Calculated properties

compound, case, theory, remark, result
zinc-blende SiC, "Si-on-C antisite defect, 3C polytype, charge +1, spin 1/2, about Cs symmetry, nucleus: C with 4 Si at 1.88 to 1.89 Å, 3.12 Å from the atom with the most spin", r2SCAN on HSE06 geometries, in a test radical the isotropic part was over 25% off the all-electron value, isotropic ¹³C hyperfine coupling a 6.94 MHz; axial ¹³C hyperfine coupling b (A∥ = a + 2b) 4.10 MHz
cubic diamond (C), "Na on a lattice site, charge -2, spin 1/2, about C3v symmetry, nucleus: C with 3 C at 1.46 Å and 1 Na at 1.91 Å, 3.15 Å from the atom with the most spin, mean of 3 alike", PBEsol on HSE06 geometries, not a gapped ground state in this method, isotropic ¹³C hyperfine coupling a 15.0 MHz; axial ¹³C hyperfine coupling b (A∥ = a + 2b) 14.6 MHz; net spin on the atom (in its Voronoi cell) 0.120 electrons